First-principles data

formula & space group & method & remark & result & measured \\
\hline
Al3Si10P3 & Pmm2 & HSE06 & - & calculated E$_g$^dir 1.32 eV & - \\
ordered Ga$_{0.5}$Al$_{0.5}$Te & R3m, #160 & r2SCAN+rVV10 & - & calculated E$_g$^dir 1.58 eV & - \\
indium tin tantalum oxide InSnTaO$_6$ & P4$_2$nm, #102 & r²SCAN & - & calculated E$_g$^dir 3.06 eV & - \\
SrAs2 & P21/c & r2SCAN+rVV10 & - & calculated E$_g$^dir 1.04 eV & - \\
K$_3$TeSeSCl & Pm, #6 & r2SCAN+rVV10 & - & calculated E$_g$^dir 1.29 eV & - \\
zinc cobalt sulfide ZnCo$_3$S$_4$ & I$\bar{4}$2m, #121 & HSE06 & - & calculated E$_g$^dir 2.60 eV & - \\
cesium tungsten molybdenum nitride Cs$_3$WMoN$_5$ & R3c, #161 & HSE06 & - & calculated E$_g$^dir 2.32 eV; density 5.26 g/cm³ & - \\
KAlSb4 & Pnma & HSE06 & - & calculated E$_g$^dir 0.71 eV & - \\
cadmium vanadium oxide CdV$_4$O$_{11}$ & Cmcm, #63 & HSE06 & - & calculated E$_g$^dir 3.70 eV & - \\
Mg3BiN & P63/mmc & HSE06 & - & calculated E$_g$^dir 1.23 eV & - \\
wurtzite-derived cadmium germanium nitride & - & r2SCANh & - & calculated E$_g$^dir 2.18 eV; calculated band gap in the presence of spin-orbit coupling 2.18 eV; density 6.80 g/cm³; formation energy ΔE$_{cp}$ relative to the most competing phases -3 meV atom⁻¹ & - \\
niobium iron antimonide half-Heusler & - & HSEsol & - & calculated E$_g$^dir 2.19 eV; density 9.03 g/cm³; formation energy ΔE$_{cp}$ relative to the most competing phases 191 meV atom⁻¹ & - \\
lutetium zinc aluminum carbide LuZnAlC$_2$ & P3m1, #156 & HSE06 & - & calculated E$_g$^dir 2.39 eV; density 7.81 g/cm³; formation energy ΔE$_{cp}$ relative to the most competing phases 161 meV atom⁻¹ & - \\
GaSiCN & P3m1, #156 & HSE06 & - & calculated E$_g$^dir 3.93 eV; density 4.77 g/cm³ & - \\
Ca2La3Nb3O14 & P1 & HSE06 & - & calculated E$_g$^dir 4.82 eV & - \\
Zn$_2$SiF$_6$ & Pa$\bar{3}$, #205 & HSE06 & - & calculated E$_g$^dir 5.49 eV; density 3.37 g/cm³; formation energy ΔE$_{cp}$ relative to the most competing phases 36 meV atom⁻¹ & - \\
ordered Ga$_{0.25}$Al$_{0.75}$As & I$\bar{4}$2m, #121 & HSE06 & - & calculated E$_g$^dir 2.09 eV & Ga0.25Al0.75As (alloy, F-43m): smallest direct gap 2.42 eV (300 K, Schottky barrier photoresponse) \\
calcium tantalum oxide CaTa$_2$O$_4$ & Pbcn, #60 & HSE06 & - & calculated E$_g$^dir 2.55 eV; calculated band gap in the presence of spin-orbit coupling 2.19 eV; density 8.85 g/cm³; formation energy ΔE$_{cp}$ relative to the most competing phases 43 meV atom⁻¹ & - \\
silver scandium oxide AgScO$_2$ & P2/c, #13 & r²SCAN & - & calculated E$_g$^dir 2.19 eV & - \\
magnesium dodecaboride & Fm$\bar{3}$m, #225 & r²SCAN & - & calculated E$_g$^dir 1.51 eV & - \\
nitrogen trifluoride & Fd$\bar{3}$, #203 & HSE06 & - & calculated E$_g$^dir 9.44 eV & - \\
ordered Mg$_{0.5}$Zn$_{0.5}$Te & P3m1, #156 & HSE06 & - & calculated E$_g$^dir 2.01 eV; calculated band gap in the presence of spin-orbit coupling 1.39 eV & - \\
Cs-Ag-Pb compound Cs$_7$AgPb$_8$ & Pa$\bar{3}$, #205 & HSE06 & - & calculated E$_g$^dir 1.08 eV; calculated band gap in the presence of spin-orbit coupling 0.83 eV & - \\
Zn2SnAs2I2 & P-4m2 & r2SCAN+rVV10 & - & calculated E$_g$^dir 1.23 eV & - \\
C$_{10}$H$_{17}$ & P$\bar{1}$, #2 & HSE06+D3 & - & calculated E$_g$^dir 3.74 eV; formation energy ΔE$_{cp}$ relative to the most competing phases 77 meV atom⁻¹ & - \\
thortveitite-type indium disilicate & - & HSE06 & - & calculated E$_g$^dir 4.79 eV & - \\
ordered Cs$_{0.5}$K$_{0.5}$AlO$_2$ & Pbca, #61 & HSE06 & - & calculated E$_g$^dir 5.93 eV & - \\
gallium tin oxide Ga$_2$Sn$_2$O$_7$ & I4/m, #87 & HSE06 & - & calculated E$_g$^dir 3.48 eV & - \\
SmLi$_3$At$_6$ & C2/m, #12 & HSE06 & 4f levels left out & calculated E$_g$^dir 3.48 eV & - \\
SiAsH & R3m, #160 & HSE06+D3 & - & calculated E$_g$^dir 3.27 eV; density 3.22 g/cm³; formation energy ΔE$_{cp}$ relative to the most competing phases 79 meV atom⁻¹ & - \\
calcium magnesium manganese oxide CaMgMn$_2$O$_4$ & R$\bar{3}$m, #166 & HSE06 & - & calculated E$_g$^dir 3.74 eV & - \\
indium(III) selenide & Cm, #8 & HSE06 & - & calculated E$_g$^dir 1.60 eV & In2Se3 (phase not stated): smallest direct gap 1.42 eV (direct) \\